DFT results

| Formula | Functional | Valence band lineup (ScAlN2 measured from YOF) [eV] | Conduction band lineup (ScAlN2 measured from YOF) [eV] |
|---|---|---|---|
| ScAlN2(010) [Pmc21] [wurtzite (10-10)] grown on YOF(0001) [R-3m] | r2SCAN+rVV10 with HSE06 band edges | 3.03 | 0.579 |